DFT results

| crystal | system | theory | remark | result |
|---|---|---|---|---|
| amorphous HfO2 slab with an areal density of 6.7 OH per nm² | etch step *Hf + *OH + HI(g) → *Hf-I + H2O(g) (HI turning OH into H2O), lateral cell area of 1.19 nm² | ωB97M-V//r2SCAN+rVV10 | not checked against measurements; no saddle was found; one patch of a glass that a learned potential made | overall activation energy with desorption included, taken as the largest climb from any state to a later one 0.77 eV |
| penetration of atomic nitrogen into the silicon-terminated (111) surface of NiSi2 | 2.0 N atoms/nm², from the lowest-energy site within 2.58 Å below the surface to the lowest-energy site at a depth of 2.58–5.16 Å | rev-vdW-DF2 | not checked against measurements; a whole plane shifted sideways, so it may depend on the slab's size | ZPE-uncorrected overall barrier 0.72 eV; ZPE(TS) − ZPE(IS) -0.04 eV; ν_0(300 °C) 9.4e+12 s⁻¹ |